DFT results

According to harmonic transition-state theory on rev-vdW-DF2, the reaction MoCp(CO)2(NO)* → MoCp(CO)2* + NO* on Mo(110) precovered with 11.4 H per nm² (1.75 nm² of surface per periodic cell) (remark: this method missed its lab check on clean surfaces' barriers; only an estimate, as no saddle converged; may be too fast, as any rise to the separated fragments isn't counted) has a log10 of the reactive sticking probability at 300 °C, assuming no blocking by the layer of 0.0.